Calculated properties

- rearranged form of amorphous HfO2 with F, then modified (O replaced by 2 F: 3.3 per nm²), recoil ejection of HfF from the surface, T = 0 K, supercell area 1.19 nm², outward normal recoil of the whole HfF species, with its Hf atom 1.82 Å deeper than the topmost atom and 6 Hf–F bonds to the surface: PBEsol on r2SCAN geometries (remark: not checked against measurements; a learned potential made the glass) frozen-fragment dissociation energy for loss of neutral HfF 21.50 eV
- monoclinic HfO2(001) on amorphous SiO2, Y on Hf's site (charge -1; 0.9 Å into the monoclinic HfO2 from the interface; nearest its centre are Y at 0.0 Å, O at 2.1 Å and O at 2.2 Å) in a stack: PBEsol on HSE06 geometries (remark: atoms' shifts narrowly missed their lab check; one small model of the interface) initial-state shift in the 1s binding energy of one oxygen atom caused by the defect centered 2.1 Å away -0.87 eV, initial-state contribution to the defect-induced O 1s binding-energy shift ΔE_B of an individual atom 2.2 Å from the defect center (algebraically lower of 2 distinct shifts at that distance) -0.65 eV, initial-state ΔBE(O 1s) due to the defect (single atom, higher ΔBE of 2 site types 2.2 Å from defect center) -0.37 eV, initial-state shift in the 1s binding energy of one oxygen atom caused by the defect centered 2.3 Å away -0.58 eV, initial-state shift in the 1s binding energy of one oxygen atom caused by the defect centered 2.5 Å away -0.45 eV, initial-state shift in the 1s binding energy of one oxygen atom caused by the defect centered 2.9 Å away -0.57 eV
- (101)-oriented alpha-cristobalite SiO2 with 4.9 Q3 Si-OH surface sites per nm², band of the bend of OH bonded to Hf (mixed with the bend of OH bonded to Hf and Si; one mode per cell) at the reacting site after the step Hf-O-H* + SiCl4 → Hf-O-SiCl3* + HCl (earlier: HfCl4 binds at O-H and loses Cl as HCl, then H2O replaces the grafted group's Cl with OH, releasing HCl (three times)), supercell cross-section 1.6 nm²: PBEsol (remark: not checked against measurements; another conformer than in r2SCAN+rVV10; a dipole slope is far from the other methods'; the product may have lower forms; less sure, as it couples to atoms that were held) infrared intensity per cell for polarization perpendicular to the surface 9.5 km/mol
- hydroxyl-terminated α-Al2O3(0001) at a bridging OH coverage of 15.3 nm⁻², surface O atom (bonded to H and 2 Al, and to W of the adsorbate; 0.1 Å above the adsorbate-free surface's top heavy atom) beside the adsorbed product of the step O-H* + O-WCl4* → (O)2WCl3* + HCl (earlier: WCl5 binds at O-H and loses Cl as HCl), adsorbate coverage of 0.73 per nm²: r2SCAN ΔSCF on r2SCAN+rVV10 geometries (remark: its lab check passed, but had no case like this; the product may have lower forms) O 1s binding energy (referenced to the vacuum level of the adsorbate-free surface, calibrated to one measured line) 536.56 eV, O 1s BE shift from the substrate signal 2.32 eV, O 1s BE shift from the substrate line (initial-state part only) 2.04 eV, O 1s final-state shift vs. the substrate line 0.28 eV
- (CH3)2NNH2 on Ru(0001) with 1.9 chd nm⁻² preadsorbed, 1.59 nm² cell, chd: 1,3-cyclohexadiene: rev-vdW-DF2 (remark: this method missed its lab check on clean surfaces; the clean surface's cell may differ in width) E_ads − E_ads(clean surface), positive if weaker 0.52 eV
- initially clean Si(100)-p(2×2) buckled-dimer surface with F at a coverage of 13.5 × 10¹⁴ cm⁻², one impact of a neutral 35 eV Ar atom, 0° incidence, line of flight 0.72 Å from F located 1.0 Å above the top and 1.81 Å from Si located 0.2 Å under the top, surface temperature 0 K: r2SCAN molecular dynamics (remark: not checked against measurements; one trajectory, not a mean) rotational and vibrational kinetic energy of the SiF2 ejected from the front (as it comes clear) 0.41 eV
- wurtzite AlN in P63mc, Mg on Al's site next to Mg on Al's site, charge -1, spin 1/2, about Cs symmetry, nucleus: Al with 4 N at 1.85 to 1.90 Å, 2.95 Å from the atom with the most spin: HSE06 (remark: the isotropic part lacks core polarization) smallest-magnitude principal value of the ²⁷Al hyperfine tensor 2.85 MHz, principal ²⁷Al hyperfine coupling of second-largest magnitude 2.97 MHz, largest-magnitude principal component of A(²⁷Al) 4.05 MHz
- Rh(C2H4)2(ads) on (Al,Rh)-terminated RhAl(110) with Al(CH3)(ads) already present at 4.0 nm⁻², cell cross-section 1.01 nm^2: rev-vdW-DF2 (remark: this method missed its lab check on clean surfaces; an adsorbed state may be short-lived) formation energy relative to Rh(s), CH4(g) and H2(g) 3.17 eV, E_ads − E_ads(clean surface), positive if weaker -0.06 eV
- (110) surface of molybdenum, initially bare, with 10.7 nitrogen atoms added per square nanometer, recoil ejection of N from the surface, single recoil event of 10.2 eV, N knocked outward at 0° to the surface normal, starting 0.33 Å below the highest atom, 3 N-Mo bonds to the substrate, 0.84 nm² supercell at 0 K: r2SCAN molecular dynamics instantaneous E_k of N in the surface-normal direction at 47.65 fs 1.15 eV, instantaneous E_k of N in the surface-normal direction at 61.56 fs 0.75 eV
- silicon carbide in F-43m, cubic, Ti_Si at the Si core of the 30° Shockley partial dislocation, Burgers vector 1/6⟨112⟩, line along ⟨110⟩, glide plane (111), core structure: glide set, with its core atoms paired along the line, one defect per 12.3 Å of line: r²SCAN (remark: this method missed its lab check in Si) E_b to the dislocation (q = 0, E_b > 0 attractive) 0.64 eV
- a single Co adatom on Ta(110) with Pd in a quarter of its top layer: r2SCAN+rVV10 (remark: functionals disagree on its spin; the added element's arrangement is assumed) nearest-neighbor Ta distance at the saddle point of the minimum-barrier hop 2.41 Å, Δz from the clean surface's topmost atom, at the saddle point of the hop with the lowest activation energy 1.76 Å, Bader charge at the transition state for the most favourable hop -0.17 e, Hirshfeld spin moment (absolute value) of the diffusing adatom at the top of the lowest hopping barrier 2.05 Bohr magnetons
- gallium(III) nitride, P_N–Mg_Ga complex, most stable geometry for each charge state: HSE06 (remark: the pair may not be bound; not checked against measurements) ε(0/-1) − E_VBM at ΔV/V = -1.5% (hydrostatic) 1.096 eV, ε(0/-1) − E_VBM at ΔV/V = +1.5% (hydrostatic) 1.074 eV, Fermi level above E_V at which the stable charge state changes between 0 and -1, with -2% biaxial strain in the (001) plane 0.864 eV, Fermi level above E_V at which the stable charge state changes between 0 and -1, with +2% biaxial strain in the (001) plane 1.126 eV, CTL (0/-1) referenced to the valence band edge at -1% strain, uniaxial loading along [100] 1.013 eV, CTL (0/-1) referenced to the valence band edge at +1% strain, uniaxial loading along [100] 1.082 eV